Computed values

crystal  space group  case  theory  remark  result  expt.
Sn2Ge3SiN8  R3m  uniaxial strain ε = +1.5% along [0001]  DFT (r2SCAN)  -  strain energy per atom 3.045 meV atom⁻¹; uniaxial stress (tension positive) 5.881 GPa  -
IrRbS2  R-3m  -  DFT (PBEsol)  without LO-TO splitting  top zone-centre optical mode 342 cm-1  -
K4IBrCl2F4  Amm2  -  hybrid DFT (HSE06)  -  Γ-point frequency of the computational cell's topmost phonon branch 394.3 cm-1; mixing enthalpy with respect to I4mm K2BrClF2 and I4mm K2IClF2 -2.847 meV atom⁻¹  -
SnCdP2 chalcopyrite  -  -  MACE-MPA-0 (machine-learned potential)  -  volume 26 Å^3/atom  -
K2H2SSe  Pm  -  SevenNet-l3i5 (machine-learned potential)  -  heat of formation -0.7 eV/atom  -
TiZrPb2O6  Cm  -  DFT (PBEsol)  -  hole eff. mass (directional harmonic avg.) 0.534 m₀; G_VRH 35.70 GPa; modulus of elasticity (Hill average) 97.26 GPa; νH 0.362; speed of sound (longitudinal, polycrystalline) 4.561 km s⁻¹  PbZr0.5Ti0.5O3 (alloy): shear modulus 30 GPa (ceramic, sample possibly porous)
ordered In0.6Al0.4N  R3m  -  DFT (r2SCAN)  -  lowest Γ-point phonon frequency excluding acoustic modes (imaginary reported as negative) 57.71 cm-1; lattice thermal conductivity at 300 K, averaged over x, y and z 47.59 W/m·K; phonon thermal conductivity perpendicular to the c-axis at 300 K 60.14 W/m·K; isotopically pure lattice thermal conductivity κ_pure at 300 K, averaged over x, y and z 47.89 W/m·K  -
SnZrBa2O6  Fm-3m  at a pressure of 3 GPa  AM05  -  volume 14 Å^3/atom  -
Ag2Ba2SeTeH2  P4mm  -  DFT (PBEsol)  -  volume 22 Å^3/atom  -
InHgCsBr6  P312  -  DFT (PBEsol)  -  heat of formation -1.1 eV/atom  -
LaKSe2  P6_3/mmc  -  BEEF-vdW  -  calculated band gap Eg 2.4 eV  -
RbTlS2  P-6m2  -  SCAN+rVV10  -  electron effective mass 0.32 m₀  -
GaHg2NaS4  I-42m  -  r2SCAN0+SOC  -  calculated lowest direct bandgap 2.641 eV  -
AgSr2P  R-3m  -  DFT (PBEsol)  -  lowest Γ-point phonon frequency excluding acoustic modes (imaginary reported as negative) 66.38 cm-1; lattice thermal conductivity at 300 K, averaged over x, y and z 0.812 W/m·K; phonon thermal conductivity perpendicular to the c-axis at 300 K 0.872 W/m·K; κL,c(300 K) 0.693 W/m·K; isotopically pure lattice thermal conductivity κ_pure at 300 K, averaged over x, y and z 0.813 W/m·K  -
Cd2Ag2Cs2Te3Se  C2  -  optB88-vdW  doubtful  hole eff. mass (directional harmonic avg.) 0.401 m₀  -
PtNbGe  P6_3mc  -  hybrid DFT (HSE06)  -  elastic stiffness constant C33 219.7 GPa; elastic stiffness constant C44 56.14 GPa; νH 0.363; speed of sound (longitudinal, polycrystalline) 4.631 km s⁻¹; transverse wave speed cT in a polycrystalline solid 2.147 km s⁻¹; Debye temperature from elastic constants 285.8 K  -